Mo in Im-3m, no. 229, Re substituting for Mo at the unstable stacking fault for 1/2[11-1] slip on (112); DFT-r2SCAN (remark: not checked against measurements); segregation energy (on the site nearest the fault plane, negative if bound): -0.170 eV
amorphous HfO2 film surface with an areal OH density of 6.7/nm², reaction O-H* + Hf(MeCp)2Me(OMe) → O-Hf(MeCp)2(OMe)* + CH4 (Hf(MeCp)2Me(OMe) = methoxo(methyl)bis(methylcyclopentadienyl)hafnium) at a full inhibitor layer of butylphosphonic acid (bound by BuPO3H2 + OH* → PC4H10O3* + H2O; 3.3 per nm²), less one molecule per cell,, 1.19 nm² cell; HSE06-D3(BJ)//r²SCAN+rVV10 (remark: not checked against measurements; an unconfirmed saddle; one patch of a glass that a learned potential made); transition-state energy (relative to the separated reactants): -0.36 eV; activation barrier (from the adsorbed state): 0.92 eV; shift of the transition-state energy by the inhibitor (inhibited less uninhibited surface, each at its best site): 0.31 eV
(Al,Y):HfO2, tetragonal P42/nmc, 6.25% Al plus 6.25% Y cation-site substitution with compensating vacancies on 3.12% of O sites, stress-free, one quasi-random Hf28Al2Y2O62 cell; DFT-HSE06 (remark: the same calculation in r2SCAN+rVV10 missed its lab check; the tetragonal cell is distorted, and is tetragonal only on average); mean static permittivity (at fixed strain): 25.8; lowest principal static permittivity (at fixed strain): 21.9; middle principal static permittivity (at fixed strain): 24.9; highest principal static permittivity (at fixed strain): 30.4
GaN in P6_3mc, no. 186, wurtzite structure, under a constant hydrostatic pressure of 4 GPa, in tension along [2-1-10], other stresses relaxed, stress and strain counted from the hydrostatic state; DFT-r2SCAN; distance between the Ga-N neighbours that the load stretches most (at 12.5% tensile strain): 2.019 Å; distance between the Ga-N neighbours that the load stretches most (at 15% tensile strain): 2.040 Å; distance between the Ga-N neighbours that the load stretches most (at 17.5% tensile strain): 2.061 Å; distance between the Ga-N neighbours that the load stretches most (at 20% tensile strain): 2.083 Å; distance between the Ga-N neighbours that the load stretches most (at 22.5% tensile strain): 2.101 Å; distance between the Ga-N neighbours that the load stretches most (at 23.8% tensile strain): 2.111 Å
amorphous SiO2 with 4.1 OH per nm², reaction O-H* + AlEt3 → O-AlEt2* + C2H6 (AlEt3 = triethylaluminium) at a full inhibitor layer of (dimethylamino)trimethylsilane (bound by SiMe3(NMe2) + H* → SiC3H9* + C2H7N; 2.8 per nm²), 1.45 nm² cell, gas at 10 Pa; transition-state theory on r²SCAN+rVV10 (remark: not checked against measurements; one patch of a glass that a learned potential made; the slab has a lower form; with estimated vibrations); log10 of the net rate per site in s⁻¹, ignoring competing reactions (150 °C): -14.8; log10 of the net rate per site in s⁻¹, ignoring competing reactions (250 °C): -12.7; log10 of the net rate per site in s⁻¹, ignoring competing reactions (350 °C): -11.2
Al(C2H5)I2(a) → Al(C2H5)I(a) + I(a) on the Al-terminated (110) face of Al3Ta; r²SCAN+rVV10//rev-vdW-DF2 (remark: the same calculation in rev-vdW-DF2 missed its lab check); activation barrier from the adsorbed reactant: 0.36 eV; energy of the transition state relative to the gas-phase reactant: -2.00 eV
gaseous WCl5(OH), name: pentachloro(hydroxo)tungsten; ωB97M-V//ωB97X-D3(BJ) (remark: not checked against measurements); vertical ionization energy: 11.04 eV; adiabatic ionization energy: 9.90 eV
rutile SnO2 in P42/mnm, vacancy of O, charge +1, spin 1/2, about C2v symmetry, nucleus: Sn with 6 O at 2.05 to 2.09 Å, 3.7 Å from the atom with the most spin, mean of 4 alike; DFT-HSE06 (remark: the isotropic part lacks core polarization); isotropic ¹¹⁹Sn hyperfine coupling a: -239 MHz; axial ¹¹⁹Sn hyperfine coupling b (A∥ = a + 2b): -3.40 MHz
B1 TaC; r²SCAN + Boltzmann transport (remark: this method missed its lab check; the phonons aren't converged; the mean free path is too short for Boltzmann transport to be reliable); phonon-limited resistivity at 295 K: 21.0 μΩ cm; phonon-limited resistivity at 373 K: 27.2 μΩ cm; phonon-limited resistivity at 673 K: 48.9 μΩ cm
InGaZnO4 (amorphous), O atom (bonded to 2 In, 1 Ga and 1 Zn; 3.80 Å from the defect) at an O vacancy holding two H (charge 0; as two H on metals; the missing O was bonded to 1 In, 1 Ga and 1 Zn; nearest metals Ga at 1.8 Å, Zn at 2.2 Å, In at 2.3 Å, Zn at 2.8 Å and Ga at 3.6 Å); DFT-r2SCAN (remark: not checked against measurements; a learned potential made the glass; includes a lasting rearrangement of the glass; with the core hole its sign may differ); initial-state O 1s binding-energy shift (relative to its element's mean in the defect-free film): -0.14 eV; initial-state O 1s binding-energy shift (relative to the same atom without the defect): -0.35 eV
aqueous cleavage of the Si-O bond of SiF2-O in the ring SiF2O(SiH2O) (a cluster model of strained SiO2) by acid hydrolysis with H3O⁺, 3 further explicit waters, etchant at 1 mol/L, associative path; PBE0-D3(BJ)/SMD//B3LYP-D4 (remark: this method missed its lab check; rough, as its top isn't a saddle; probably too high, as the hydronium must stay beside the bond); Gibbs energy barrier at 25 °C (largest rise from the reactants or any minimum reached first): 34.6 kJ/mol; log10 of the Eyring rate per bond in s⁻¹ (25 °C, 1 mol/L of etchant): 6.7
interstitial hydrogen in amorphous indium gallium zinc oxide (In:Ga:Zn = 10:1:1), mean over samples; DD-PBE0 (remark: a learned potential made the glass; not checked against measurements; some of its traps are shallow in r2SCAN, and may ionise in a larger cell); transition level below conduction band (+1/-1, between each charge's most stable site): -0.81 eV
substitutional N_O defect at the (010) 180° domain wall of Pca2_1 HfO2, with the tetragonal pattern reversed and the polar layers in register, which is locally Pbca, charge -1, defect at (0.25, 0.25, 0.25) of the non-polar parent's cell, 4-fold O site, one defect per 53 Å² of wall, wall moving with oxygen staying in its cation tetrahedron; r²SCAN+rVV10 (remark: not checked against measurements; uncorrected for its images' field, which can attract the wall); barrier for the wall to step through the defect (easier direction): 2.297 eV; barrier for the wall to step through the defect (harder direction): 2.307 eV; highest overall climb for the wall to pass the defect (easier direction): 2.302 eV; highest overall climb for the wall to pass the defect (harder direction): 2.307 eV
Cl on Se's site beside Cl on Se's site in the same plane in free-standing monolayer 2H-WSe2; rev-vdW-DF2 (remark: not checked against measurements); binding energy (positive if they attract) (between neutral defects): 0.54 eV
second transition state in the aqueous cleavage of the Si-O bond of Si(OCH2CH3)3-OCH2CH3 by acid hydrolysis with H3O⁺, 3 further explicit waters, etchant at 1 mol/L, associative path; at this point: Si-O breaks and H transfer; B3LYP-D4/C-PCM; Si-O distance (bond to the leaving group): 2.257 Å; magnitude of the imaginary frequency: 138 cm-1
bond scission of adsorbed CH3C(O)2CHC(CH)O that gives CH3C(O)2CC(CH)O* and H* on ruthenium (10-15); harmonic transition-state theory on rev-vdW-DF2 (remark: this method missed its lab check on barriers); log10 of the forward rate constant in s⁻¹ (200 °C): 9.1; log10 of the forward rate constant in s⁻¹ (300 °C): 9.8; log10 of the forward rate constant in s⁻¹ (400 °C): 10.3; log10 of the backward rate constant in s⁻¹ (300 °C, per site at unit coverages): 5.9
diamond (C), substitutional molybdenum (Mo_C), neutral, 2 unpaired electrons, 1e20 defects/cm³; PBEsol (partly with r²SCAN force constants) + T-matrix and Boltzmann transport (remark: the same calculation in r2SCAN missed its lab check; leaves out scattering by the defect's spin or reorientation; from a small supercell, whose images affect the defect strongly); mean phonon-defect scattering rate (4 THz): 23 ns⁻¹; mean phonon-defect scattering rate (6 THz): 140 ns⁻¹; mean phonon-defect scattering rate (8 THz): 40 ns⁻¹; mean phonon-defect scattering rate (12 THz): 73 ns⁻¹; mean phonon-defect scattering rate (16 THz): 170 ns⁻¹; mean phonon-defect scattering rate (24 THz): 120 ns⁻¹
SnF3⁺ + Cl dissociation pathway of isolated SnF3Cl⁺; ωB97M-V//ωB97X-D3(BJ) (remark: not checked against measurements); dissociation energy at 0 K: 1.24 eV
amorphous Ga2O3, Ga atom (bonded to 5 O; to 4 O without the defect; 3.91 Å from the defect) at an O vacancy (charge 0; the missing O was bonded to 3 Ga; nearest metals Ga at 1.7 Å, Ga at 1.9 Å, Ga at 3.1 Å, Ga at 3.2 Å and Ga at 3.7 Å); DFT-r2SCAN (remark: not checked against measurements; a learned potential made the glass; includes a lasting rearrangement of the glass; with the core hole its sign may differ); initial-state Ga 1s binding-energy shift (relative to its element's mean in the defect-free film): 0.17 eV; initial-state Ga 1s binding-energy shift (relative to the same atom without the defect): -0.07 eV
Pca2_1 Hf0.5Zr0.5O2 (010) slab in vacuum (6 cation layers), polar axis c, Hf and Zr in alternate planes, with 1 H2O taken up on each face per 27 Å² cell; HSE06 on r²SCAN+rVV10 geometries (remark: not checked against measurements; sensitive to the arrangement of H); magnitude of the difference between its faces' vacuum levels: 0.01 eV; change in ionisation energy from the bare film (from the bulk band edge, mean of both faces): -0.81 eV
elementary step SiF3I* + * → SiF3* + I* on tetragonal MoSi2(112) with Si termination; rev-vdW-DF2 (remark: not checked against measurements); reaction energy (each species adsorbed separately): -1.41 eV
interstitial H near the interfaces of the Si(110)/SiO2/HfO2 stack, 2.7 Å into the amorphous SiO2 from interface 3, the second interface of SiO2 with HfO2, bonded to 1 O at charge +1, bonded to 2 Hf at charge -1, Fermi level at the VBM of Si, against H2 molecules; DFT-HSE06 (remark: one site in one model; not checked against measurements); formation energy (charge 0): 2.28 eV
bixbyite In2O3 in Ia-3, F on O's site next to Si on In's site, charge +2, on the In site with 6 O at 2.13 to 2.23 Å, atom: O with 1 Si at 1.69 Å and 2 In at 2.32 to 2.49 Å, 1.7 Å from the defect; HSE06 ΔSCF on r²SCAN geometries (remark: such values missed their lab check); core-level O 1s binding-energy shift (relative to the perfect crystal): 1.26 eV
Hf0.5Zr0.5O2 in the polar orthorhombic Pca2_1 structure with Al replacing 6.25% of the cations and O vacancies on 1.56% (compensating) and 1.56% (uncompensated) of the O sites, stress-free, one quasi-random Hf15Zr15Al2O62 cell; r²SCAN+rVV10; mean Born effective charge of Al: 3.37 e; mean Born effective charge of Hf: 5.17 e; mean Born effective charge of Zr: 5.19 e; mean Born effective charge of O: -2.62 e